Computed values

| Formula | System | Functional | Binding energy (positive if they attract) (N_O(+4) + Sr_Hf(-2) → N_O–Sr_Hf(+2)) [eV] | Binding energy (positive if they attract) (N_O(+1) + Sr_Hf(-2) → N_O–Sr_Hf(-1)) [eV] | Binding energy (positive if they attract) (N_O(-1) + Sr_Hf(-2) → N_O–Sr_Hf(-3)) [eV] |
|---|---|---|---|---|---|
| monoclinic HfO2 | Sr_{Hf}-N_{O} pair | PBE0 | 2.91 | 1.18 | -0.82 |